DFT results

We ran HSE06 on BaOsN3 (Pmc21) (cell parameters taken from BaFeN3) and found that its computed band gap is 0.00 eV.
When CaO (-2.4% uniaxial deformation along [110]) is calculated with PBE0, the computed band gap is 5.96 eV. In experiments on unstrained CaO (Fm-3m), the band gap is 6.9 eV (direct, from optical data).
When BaPb2GaO4F (I4/mcm) is calculated with HLE17, the computed band gap is 2.82 eV.
We ran r2SCAN on InSnO3 (P-31m) (-2.4% biaxial strain in the (0001) plane, other dimensions held) and found that its computed band gap is 1.80 eV.
When Li2Tl2SiS6 (Cc) is calculated with r2SCANh, the computed band gap is 2.34 eV.
When IrAl2 (Fm-3m) (-2% uniaxial deformation along [111]) is calculated with PBEsol, the computed band gap is 0.00 eV.
When Cu2HgSiSeS2Te (Cm) is calculated with revM11, the computed band gap is 5.69 eV.
When PtTeSe (Pmn21) is calculated with HSE06, the computed band gap is 0.00 eV.
We ran TM on HfPd3 (Pm-3m) and found that its computed band gap is 0.00 eV.
When LiRu3C (Pm-3m) is calculated with PBEsol, the computed band gap is 0.00 eV.
When CsKLaBiSe4 (P2/m) is calculated with sX-LDA, the computed band gap is 2.08 eV.
We ran PBEsol on Pt4Cd3Al (I4/mmm) and found that its computed band gap is 0.00 eV.
We ran HSE06 on RbFeGaF6 (P312) (under +2.4% shear between [0001] and [1-100]) (remark: doubtful: the cells may differ in a second way, such as a distortion that only some of them made, so their differences needn't come from the stated change) and found that its computed band gap is 3.56 eV.
When ordered Pd4Te0.5S0.5 (P-4) (under +3% shear between [110] and [001]) is calculated with r2SCAN, the computed band gap is 0.00 eV.
When CuPN2 (I-42d) ((100)-plane biaxial strain: +0.8%) is calculated with LDA, the computed band gap is 1.89 eV.
When BaSrCdLaTe4 (Imma) (ordering with Imma symmetry, 50% of pairs unlike) is calculated with HSE06, the computed band gap is 0.00 eV.